{"compound": "the reaction cyclo[C(CHCH)CHCHCHCH]* → cyclo[C(CHCH)CCHCHCH]* + H* on Rh(211)", "method": "harmonic transition-state theory on r2SCAN+rVV10//rev-vdW-DF2", "remark": "the same calculation in rev-vdW-DF2 missed its lab check on barriers; the slab's lower magnetic state isn't used", "log10(kf/s⁻¹) at 200 °C": 9.7, "log10(kf/s⁻¹) at 300 °C": 10.4, "log10(kf/s⁻¹) at 400 °C": 10.8, "log₁₀(k_−1/s⁻¹), reverse step, per site with θ = 1 for each reacting adsorbate, T = 300 °C": 6.5}
{"compound": "CH3C(CH3)NH(ads) → CH3C(CH3)N(ads) + H(ads) on the Mo(110) surface", "method": "harmonic transition-state theory on r2SCAN+rVV10//rev-vdW-DF2", "remark": "the same calculation in rev-vdW-DF2 missed its lab check on barriers", "log10(kf/s⁻¹) at 200 °C": 8.3, "log10(kf/s⁻¹) at 300 °C": 9.3, "log10(kf/s⁻¹) at 400 °C": 10.0, "log₁₀(k_−1/s⁻¹), reverse step, per site with θ = 1 for each reacting adsorbate, T = 300 °C": -1.9, "common logarithm of the reaction probability per molecule striking the surface from the gas at 300 °C": 0.0}
{"compound": "reaction Ru(EtCp)(dmpd)* → Ru(EtCp)* + dmpd* on Ru(10-11)", "system": "dmpd: 2,4-dimethylpentadienyl", "method": "harmonic transition-state theory on optB88-vdW//rev-vdW-DF2", "remark": "the same calculation in rev-vdW-DF2 missed its lab check on barriers; the path may rise further; only an estimate, as no saddle converged", "log10(kf/s⁻¹) at 200 °C": 8.0, "log10(kf/s⁻¹) at 300 °C": 8.8, "log10(kf/s⁻¹) at 400 °C": 9.4, "log₁₀(k_−1/s⁻¹), reverse step, per site with θ = 1 for each reacting adsorbate, T = 300 °C": -20.8, "common logarithm of the reaction probability per molecule striking the surface from the gas at 300 °C": 0.0}
{"compound": "the reaction CHNH* → CH* + NH* on Al/Sc-terminated Al3Sc(111)", "method": "harmonic transition-state theory on RPBE//rev-vdW-DF2", "log10(kf/s⁻¹) at 200 °C": 5.2, "log10(kf/s⁻¹) at 300 °C": 6.6, "log10(kf/s⁻¹) at 400 °C": 7.6, "log₁₀(k_−1/s⁻¹), reverse step, per site with θ = 1 for each reacting adsorbate, T = 300 °C": 0.1}